{"compound": "(101)-oriented CoRhTi₄ surface", "space_group": "P4/mmm", "system": "film thickness 11.4 Å", "method": "r2SCAN+rVV10", "net magnetization [μ_B/atom]": 0.15}
{"compound": "(001)-oriented GdLiO₂ surface", "space_group": "Pnma", "system": "film thickness 7.9 Å", "method": "PBEsol+SOC", "net magnetization [μ_B/atom]": 1.74}
{"compound": "(001)-oriented Co₆FeNi₅ surface", "space_group": "Immm", "system": "film thickness 15.5 Å", "method": "PBEsol", "net magnetization [μ_B/atom]": 1.33}
{"compound": "Mn6BGe2", "space_group": "P-62m", "method": "LDA", "net magnetization [μ_B/atom]": 1.65}
{"compound": "(10-11)-oriented europium surface", "space_group": "P6₃/mmc", "system": "film thickness 11.6 Å", "method": "PBEsol", "net magnetization [μ_B/atom]": 7.55}
{"compound": "(001)-oriented Cr₂Pt₄Rh₃ surface", "space_group": "C2/m", "system": "film thickness 15.3 Å", "method": "r2SCAN+rVV10", "remark": "not the ground state; doubtful", "net magnetization [μ_B/atom]": 0.34}
{"compound": "(010)-oriented EuIrSn₂ surface", "space_group": "Cmcm", "system": "film thickness 16.5 Å", "method": "HISS", "net magnetization [μ_B/atom]": 1.76}
{"compound": "Fe₄MgRh₅", "space_group": "P4/mmm", "method": "HSE06", "net magnetization [μ_B/atom]": 1.87}
{"compound": "CoTi₂", "space_group": "I4/mmm", "method": "LDA", "net magnetization [μ_B/atom]": 0.00}
{"compound": "FeNb₄Ta", "space_group": "C2/m", "method": "r2SCAN+rVV10", "net magnetization [μ_B/atom]": 0.07}
{"compound": "(100)-oriented Cu₂NiO₃ surface", "space_group": "Pmmn", "system": "film thickness 5.9 Å", "method": "r2SCAN", "remark": "not the ground state", "net magnetization [μ_B/atom]": 0.48}
{"compound": "(001)-oriented CrB-type manganese monoboride surface", "system": "film thickness 13.2 Å", "method": "HSE06", "net magnetization [μ_B/atom]": 1.35}
{"compound": "(110)-oriented Hf₄MnRh₃ surface", "space_group": "P4/mmm", "system": "film thickness 4.5 Å", "method": "HISS", "net magnetization [μ_B/atom]": 0.32}
{"compound": "(110)-oriented CoMgSc₂ surface", "space_group": "P4/mmm", "system": "film thickness 8.8 Å", "method": "WC", "net magnetization [μ_B/atom]": 0.00}
{"compound": "GaIr₄SnU₄", "space_group": "P4/m", "method": "r2SCAN", "net magnetization [μ_B/atom]": 0.67}
{"compound": "Sc3MnCu2Pb3", "space_group": "Amm2", "method": "N12", "net magnetization [μ_B/atom]": 0.41}
{"compound": "(11-20)-oriented CoPdPt₂ surface", "space_group": "R-3m", "system": "film thickness 8.1 Å", "method": "HSE12", "net magnetization [μ_B/atom]": 0.91}
{"compound": "(001)-oriented Gd₂O₅Zr surface", "space_group": "Cmcm", "system": "film thickness 16.3 Å", "method": "TASK", "net magnetization [μ_B/atom]": 1.75}
{"compound": "Co3PtPd2", "space_group": "C2/m", "method": "r2SCAN", "net magnetization [μ_B/atom]": 1.16}
{"compound": "(110)-oriented AlCr₅ surface", "space_group": "P4/mmm", "system": "film thickness 6.1 Å", "method": "r2SCAN", "remark": "doubtful", "net magnetization [μ_B/atom]": 0.65}
{"compound": "GeSbV", "system": "(100) slab, ~7 Å thick, indexed on the ordered crystal's axes, outermost V replaced by Nb", "method": "PBEsol", "net magnetization [μ_B/atom]": 0.04}
{"compound": "HfMoO₆Zr", "space_group": "P1", "method": "SCAN+rVV10", "net magnetization [μ_B/atom]": 0.22}
{"compound": "(10-10)-oriented GeMn₂ surface", "space_group": "P6₃/mmc", "system": "film thickness 3.6 Å", "method": "HISS", "net magnetization [μ_B/atom]": 2.74}
{"compound": "MoS₈Ta₂Zr", "space_group": "Pmm2", "method": "r2SCAN+D3(BJ)", "remark": "doubtful: two programs disagree under rVV10", "net magnetization [μ_B/atom]": 0.08}